Calculations on Na2AgAsS4 (I-4) with PBEsol (remark: doubtful: two programs disagree under PBEsol) yield a m$_{h}$* (harmonic average over directions) of 2.503 m₀. With r2SCAN+SOC, we obtain for a neutral indium-on-selenium antisite ($\mathrm{In_{Se}}$) in In$_{3}$SbSe$_{2}$ (No. 139) (vs. pure elements, 30 atoms/cell) (remark: doubtful: it includes the strain energy of another functional's geometry) a formation energy of 1.35 eV.